Calculated properties

r2SCAN+U predicts that Fe2O(SO4)2·8H2O (space group P-1) has a largest atom-resolved magnetic moment of 3.73 μB, a magnetization of 0.00 T and a ferromagnetic stabilization energy relative to the lowest competing magnetic order of -184 meV per magnetic atom.